Relaxed structures from a DFT study of P on Si's site next to a vacancy of Si in SiC (P63mc)

They can include metastable forms and reference structures, such as a clean host or a free molecule. Learned potentials proposed many of the starting structures, and made any amorphous part.

A periodic cell (C80PSi78, net moment 3 μB), relaxed in HSE06:
159
Lattice="-6.1558 10.6622 0 7.6948 -2.6655 -10.0772 -12.3116 -5.3311 0" pbc="T T T"
Si 0.008 -5.326 -10.068
Si -6.163 0.008 -10.07
Si -3.069 0.005 -10.068
Si -7.692 2.656 -10.07
C -6.153 -5.329 -8.194
C -3.075 -5.331 -8.192
C -7.696 -2.666 -8.191
C -4.615 -2.663 -8.191
C -1.535 -2.663 -8.189
C 1.54 -2.665 -8.192
C 4.618 -2.662 -8.189
C -9.236 -0.001 -8.191
C -6.159 -0.003 -8.185
C -3.073 -0.003 -8.184
C 0.002 0.001 -8.191
C 3.081 0 -8.189
C -10.775 2.664 -8.191
C -7.699 2.664 -8.185
C -1.544 2.669 -8.206
C 1.54 2.666 -8.191
C -6.156 5.337 -8.183
C -3.078 5.325 -8.207
C -0.002 5.33 -8.19
C -4.618 2.665 -7.996
Si -4.615 -6.22 -7.569
Si -6.155 -3.552 -7.568
Si -3.075 -3.552 -7.567
Si 0.001 -3.552 -7.558
Si -7.697 -0.889 -7.561
Si -4.616 -0.886 -7.559
Si -1.536 -0.888 -7.558
Si 1.541 -0.888 -7.561
Si 4.621 -0.886 -7.56
Si -9.236 1.776 -7.561
Si -6.166 1.771 -7.561
Si -3.071 1.773 -7.564
Si -0.002 1.78 -7.568
Si 3.078 1.777 -7.56
Si -7.693 4.442 -7.559
Si -1.543 4.44 -7.566
Si 1.538 4.442 -7.56
Si -4.616 4.451 -7.564
Si -3.077 7.105 -7.569
Si -0.001 7.107 -7.561
C -7.685 -6.214 -5.658
C -9.233 -3.554 -5.666
C -6.156 -3.553 -5.671
C -3.076 -3.553 -5.668
C -10.773 -0.888 -5.665
C -7.696 -0.888 -5.667
C -4.616 -0.893 -5.655
C -1.536 -0.89 -5.662
C 1.542 -0.888 -5.667
C -12.311 1.777 -5.667
C -9.234 1.776 -5.668
C -6.165 1.772 -5.652
C -3.068 1.77 -5.654
C 0.001 1.779 -5.67
C -10.772 4.442 -5.672
C -7.699 4.445 -5.655
C -1.541 4.442 -5.667
C -4.618 4.456 -5.654
C -6.156 7.111 -5.662
C -3.076 7.109 -5.672
Si -6.143 -5.324 -5.053
Si -4.618 -2.674 -5.056
Si -4.616 2.667 -5.052
Si -9.242 5.334 -5.057
Si -7.697 -2.662 -5.048
Si -1.536 -2.664 -5.041
Si -9.234 0 -5.042
Si -6.159 -0.002 -5.039
Si -3.074 -0.002 -5.038
Si 0.004 0.002 -5.043
Si 3.081 0.001 -5.044
Si -10.771 2.662 -5.048
Si -7.698 2.664 -5.039
Si -1.537 2.665 -5.04
Si 1.54 2.666 -5.042
Si -6.156 5.336 -5.038
Si -3.077 5.335 -5.04
Si -0.002 5.331 -5.042
Si -4.614 7.998 -5.043
Si -1.538 7.998 -5.046
C -9.218 -5.333 -3.162
C -10.769 -2.666 -3.152
C -7.692 -2.661 -3.165
C -12.312 0.002 -3.151
C -9.232 0.001 -3.153
C -6.149 -0.008 -3.15
C 0.006 0.001 -3.153
C -13.845 2.68 -3.163
C -10.768 2.665 -3.165
C -4.617 2.667 -3.155
C -1.538 2.664 -3.15
C -3.077 5.337 -3.151
C -7.695 7.996 -3.15
C -4.614 7.998 -3.153
C -4.62 -2.723 -3.143
C -3.083 -0.013 -3.149
C -7.699 2.675 -3.15
C -6.17 5.333 -3.149
C -12.252 5.365 -3.129
C -9.285 5.357 -3.144
Si -10.762 -4.443 -2.518
Si -7.689 -4.428 -2.512
Si -12.309 -1.776 -2.519
Si -9.231 -1.776 -2.518
Si -6.169 -1.783 -2.512
Si -3.069 -1.784 -2.504
Si -13.847 0.898 -2.517
Si -10.771 0.89 -2.518
Si -7.695 0.888 -2.519
Si -4.615 0.89 -2.52
Si -1.537 0.886 -2.52
Si -9.246 3.545 -2.512
Si -15.383 3.557 -2.52
Si -12.297 3.551 -2.513
Si -6.154 3.555 -2.519
Si -3.077 3.556 -2.522
P -10.762 6.226 -2.497
Si -7.697 6.23 -2.504
Si -4.619 6.222 -2.519
Si -6.151 8.887 -2.52
C -10.653 6.289 -0.752
C -12.307 3.381 -0.683
C -13.998 6.31 -0.683
C -10.781 -4.446 -0.624
C -12.307 -1.774 -0.625
C -9.232 -1.766 -0.624
C -6.156 -1.77 -0.628
C -13.856 0.884 -0.623
C -10.761 0.885 -0.624
C -7.69 0.891 -0.626
C -4.615 0.892 -0.626
C -1.539 0.893 -0.627
C -15.394 3.552 -0.626
C -9.228 3.55 -0.627
C -6.151 3.554 -0.625
C -3.077 3.553 -0.627
C -7.684 6.214 -0.62
C -4.614 6.219 -0.626
C -9.233 8.898 -0.619
C -6.159 8.883 -0.626
Si -10.767 -2.666 -0.006
Si -12.308 0.006 -0.006
Si -9.229 0.003 -0.001
Si -6.153 0.004 -0.003
Si -3.076 0.008 -0.001
Si -0.004 -0.001 -0.004
Si -7.689 2.666 -0.003
Si -4.614 2.666 -0.003
Si -1.535 2.669 -0.007
Si -9.25 5.327 -0.02
Si -6.149 5.33 -0.001
Si -3.078 5.329 -0.004
Si -10.784 7.985 -0.02
Si -7.699 7.994 0
Si -4.619 7.995 -0.003

A periodic cell (C80PSi78, charge -2, net moment 1 μB), relaxed in HSE06:
159
Lattice="-6.1558 10.6622 0 7.6948 -2.6655 -10.0772 -12.3116 -5.3311 0" pbc="T T T"
Si 0.02 -5.338 -10.058
Si -7.684 2.644 -10.066
C -6.154 -5.329 -8.195
C -3.075 -5.332 -8.19
C -7.699 -2.669 -8.189
C -4.615 -2.663 -8.19
C -1.534 -2.664 -8.185
C 1.539 -2.666 -8.191
C 4.617 -2.66 -8.186
C -9.235 -0.003 -8.191
C -6.157 -0.001 -8.189
C -3.081 0.003 -8.189
C -0.003 0.002 -8.191
C 3.078 -0.001 -8.187
C -10.774 2.663 -8.19
C -7.697 2.662 -8.182
C -1.553 2.671 -8.209
C 1.539 2.664 -8.187
C -6.154 5.335 -8.177
C -3.079 5.324 -8.207
C -0.001 5.331 -8.187
C -4.63 2.676 -8.04
Si -4.614 -6.22 -7.568
Si -3.076 -3.551 -7.568
Si 0 -3.559 -7.556
Si -6.154 -3.55 -7.569
Si -7.684 -0.882 -7.567
Si -4.617 -0.874 -7.567
Si -1.553 -0.879 -7.566
Si 1.535 -0.889 -7.562
Si 4.621 -0.886 -7.556
Si -9.226 1.776 -7.561
Si -6.114 1.797 -7.575
Si -3.13 1.805 -7.588
Si -0.019 1.785 -7.573
Si 3.076 1.778 -7.558
Si -7.686 4.436 -7.561
Si -4.616 4.396 -7.571
Si -1.552 4.436 -7.569
Si 1.538 4.442 -7.56
Si -3.079 7.093 -7.571
Si -0.002 7.106 -7.56
C -7.683 -6.211 -5.659
C -9.234 -3.555 -5.664
C -6.155 -3.553 -5.675
C -3.078 -3.554 -5.668
C -10.775 -0.889 -5.662
C -7.698 -0.891 -5.668
C -4.617 -0.889 -5.657
C -1.537 -0.89 -5.663
C 1.541 -0.888 -5.666
C -12.313 1.778 -5.666
C -9.238 1.774 -5.668
C -3.058 1.766 -5.654
C 0.001 1.779 -5.669
C -10.771 4.441 -5.675
C -7.696 4.443 -5.656
C -1.543 4.443 -5.665
C -6.158 7.113 -5.659
C -3.076 7.112 -5.673
C -6.18 1.763 -5.646
C -4.617 4.475 -5.645
Si -4.619 -2.667 -5.056
Si -4.619 2.668 -5.086
Si -9.238 5.33 -5.054
Si -6.139 -5.323 -5.037
Si -7.694 -2.662 -5.047
Si -1.539 -2.663 -5.04
Si -9.234 0 -5.039
Si -6.162 0.004 -5.039
Si -3.074 0.006 -5.04
Si 0 0.002 -5.045
Si 3.082 -0.001 -5.041
Si -10.771 2.663 -5.041
Si -7.695 2.657 -5.037
Si -1.545 2.661 -5.041
Si 1.538 2.665 -5.041
Si -6.151 5.335 -5.034
Si -3.084 5.336 -5.035
Si -0.006 5.332 -5.038
Si -4.615 7.995 -5.041
Si -1.54 7.999 -5.039
C -9.217 -5.336 -3.162
C -7.691 -2.665 -3.165
C -4.622 -2.714 -3.154
C -9.233 -0.001 -3.151
C 0.006 0 -3.152
C -13.851 2.681 -3.168
C -10.766 2.667 -3.17
C -4.618 2.666 -3.164
C -9.281 5.353 -3.154
C -4.617 7.996 -3.151
C -10.769 -2.667 -3.149
C -12.311 0.005 -3.148
C -6.15 -0.011 -3.146
C -3.082 -0.013 -3.146
C -7.702 2.676 -3.146
C -1.535 2.667 -3.147
C -6.173 5.334 -3.143
C -3.073 5.338 -3.145
C -12.24 5.365 -3.136
C -7.699 7.996 -3.147
Si -10.758 -4.446 -2.514
Si -7.672 -4.442 -2.515
Si -12.309 -1.772 -2.515
Si -9.226 -1.779 -2.514
Si -6.165 -1.787 -2.511
Si -3.076 -1.785 -2.496
Si -13.846 0.906 -2.502
Si -10.772 0.9 -2.505
Si -7.695 0.889 -2.517
Si -4.616 0.892 -2.523
Si -1.538 0.887 -2.519
Si -12.3 3.541 -2.459
Si -9.253 3.549 -2.51
Si -15.379 3.553 -2.517
Si -6.155 3.553 -2.521
Si -3.082 3.555 -2.524
P -10.744 6.238 -2.476
Si -7.705 6.226 -2.495
Si -4.619 6.218 -2.517
Si -6.154 8.884 -2.517
C -10.587 6.337 -0.792
C -12.321 3.388 -0.692
C -14.016 6.313 -0.691
C -10.78 -4.452 -0.621
C -12.303 -1.775 -0.622
C -9.223 -1.775 -0.62
C -6.151 -1.775 -0.626
C -13.87 0.863 -0.614
C -10.748 0.875 -0.617
C -7.69 0.889 -0.624
C -4.617 0.889 -0.625
C -1.534 0.898 -0.625
C -15.392 3.542 -0.626
C -3.084 3.542 -0.626
C -9.237 3.553 -0.628
C -6.154 3.551 -0.623
C -7.669 6.211 -0.612
C -4.61 6.213 -0.624
C -9.223 8.92 -0.612
C -6.156 8.881 -0.624
Si -13.845 -2.659 -0.008
Si -10.762 -2.67 -0.005
Si -12.306 0.014 -0.008
Si -9.23 -0.002 0
Si -6.154 -0.003 -0.004
Si -3.071 0.014 0
Si -0.002 -0.003 -0.003
Si -16.921 2.662 -0.004
Si -13.808 2.681 -0.017
Si -10.821 2.695 -0.016
Si -7.706 2.671 -0.006
Si -4.619 2.661 -0.003
Si -9.268 5.343 -0.035
Si -6.147 5.33 -0.001
Si -3.076 5.32 -0.004
Si -10.767 7.969 -0.031
Si -7.7 7.992 -0.001

A periodic cell (C80PSi78, charge -3), relaxed in HSE06:
159
Lattice="-6.1558 10.6622 0 7.6948 -2.6655 -10.0772 -12.3116 -5.3311 0" pbc="T T T"
C -6.155 -5.329 -8.195
C -3.075 -5.331 -8.191
C -7.699 -2.668 -8.189
C -4.615 -2.662 -8.19
C -1.534 -2.662 -8.183
C 1.537 -2.668 -8.192
C 4.615 -2.66 -8.186
C -9.235 -0.001 -8.193
C -6.156 0 -8.191
C -3.077 0.001 -8.186
C -0.002 0.002 -8.191
C 3.077 -0.002 -8.187
C -10.778 2.663 -8.19
C -7.696 2.665 -8.191
C -1.548 2.669 -8.207
C 1.541 2.664 -8.186
C -6.156 5.332 -8.187
C -3.08 5.321 -8.209
C -0.002 5.33 -8.186
C -4.616 2.667 -8.01
Si -4.613 -6.22 -7.569
Si -3.075 -3.552 -7.569
Si -0.002 -3.569 -7.563
Si -6.153 -3.549 -7.568
Si -7.683 -0.878 -7.569
Si -4.617 -0.872 -7.568
Si -1.552 -0.881 -7.563
Si 1.534 -0.892 -7.562
Si 4.621 -0.886 -7.555
Si -9.219 1.783 -7.569
Si -6.115 1.802 -7.583
Si -3.124 1.8 -7.58
Si -0.016 1.785 -7.571
Si 3.078 1.778 -7.556
Si -7.682 4.434 -7.568
Si -4.621 4.392 -7.579
Si -1.554 4.435 -7.57
Si 1.54 4.445 -7.56
Si -3.082 7.091 -7.572
Si -0.002 7.106 -7.559
C -7.683 -6.211 -5.659
C -9.232 -3.556 -5.664
C -6.155 -3.552 -5.676
C -3.078 -3.554 -5.668
C -10.774 -0.889 -5.662
C -7.699 -0.89 -5.671
C -4.617 -0.888 -5.656
C -1.535 -0.892 -5.66
C 1.541 -0.889 -5.668
C -12.314 1.778 -5.665
C -9.238 1.775 -5.671
C 0.004 1.779 -5.667
C -10.773 4.442 -5.677
C -7.696 4.443 -5.657
C -1.543 4.442 -5.663
C -6.158 7.112 -5.661
C -3.076 7.112 -5.673
C -6.183 1.762 -5.648
C -3.049 1.76 -5.645
C -4.617 4.477 -5.646
Si -4.621 -2.667 -5.055
Si -4.617 2.667 -5.098
Si -9.238 5.329 -5.055
Si -9.229 -5.333 -5.033
Si -6.14 -5.321 -5.026
Si -10.77 -2.667 -5.035
Si -7.692 -2.661 -5.04
Si -1.538 -2.665 -5.039
Si -9.232 0.001 -5.038
Si -6.163 0.005 -5.039
Si -3.072 0.004 -5.035
Si 0.002 0.001 -5.04
Si -13.852 2.671 -5.036
Si -10.77 2.665 -5.041
Si -7.695 2.657 -5.038
Si -1.541 2.659 -5.036
Si -6.151 5.334 -5.035
Si -3.085 5.336 -5.035
Si -0.005 5.332 -5.035
Si -4.616 7.995 -5.041
C -9.219 -5.339 -3.167
C -7.688 -2.66 -3.171
C -4.623 -2.715 -3.155
C -9.234 0 -3.15
C 0.005 0.001 -3.15
C -13.849 2.683 -3.168
C -10.765 2.669 -3.171
C -4.616 2.666 -3.168
C -9.281 5.352 -3.155
C -4.618 7.996 -3.152
C -10.766 -2.667 -3.146
C -12.31 0.007 -3.146
C -6.15 -0.01 -3.147
C -3.083 -0.016 -3.143
C -7.701 2.676 -3.146
C -1.533 2.668 -3.143
C -6.173 5.334 -3.143
C -3.072 5.339 -3.144
C -12.246 5.37 -3.138
C -7.7 7.994 -3.146
Si -10.75 -4.447 -2.501
Si -7.69 -4.43 -2.453
Si -12.305 -1.772 -2.511
Si -9.219 -1.782 -2.501
Si -6.171 -1.791 -2.51
Si -3.08 -1.79 -2.493
Si -13.844 0.911 -2.499
Si -10.771 0.904 -2.502
Si -7.697 0.888 -2.516
Si -4.618 0.892 -2.523
Si -1.539 0.886 -2.517
Si -9.253 3.549 -2.51
Si -15.377 3.561 -2.514
Si -12.298 3.552 -2.454
Si -6.154 3.552 -2.523
Si -3.082 3.556 -2.525
P -10.753 6.232 -2.478
Si -7.707 6.225 -2.494
Si -4.619 6.22 -2.517
Si -6.154 8.885 -2.516
C -10.569 6.338 -0.798
C -12.311 3.372 -0.695
C -14.01 6.311 -0.695
C -10.807 -4.454 -0.615
C -12.307 -1.771 -0.62
C -6.16 -1.777 -0.628
C -9.231 -1.75 -0.613
C -13.872 0.867 -0.613
C -10.746 0.88 -0.613
C -7.691 0.892 -0.623
C -4.623 0.889 -0.624
C -1.547 0.899 -0.624
C -3.086 3.543 -0.626
C -15.393 3.552 -0.628
C -9.234 3.552 -0.628
C -6.153 3.552 -0.624
C -7.664 6.209 -0.61
C -4.609 6.217 -0.623
C -9.227 8.918 -0.609
C -6.161 8.882 -0.623
Si -13.846 -2.658 -0.009
Si -10.758 -2.67 -0.01
Si -7.699 -2.721 -0.017
Si -12.306 0.018 -0.01
Si -9.236 0 0
Si -6.161 -0.013 -0.007
Si -3.078 0.012 0
Si -0.01 0.001 -0.004
Si -16.916 2.673 -0.008
Si -13.807 2.695 -0.022
Si -10.822 2.692 -0.017
Si -7.705 2.67 -0.007
Si -4.62 2.66 -0.003
Si -9.266 5.342 -0.035
Si -6.143 5.332 -0.001
Si -3.075 5.323 -0.005
Si -15.344 5.354 -0.023
Si -10.78 7.964 -0.036
Si -7.702 7.992 -0.001
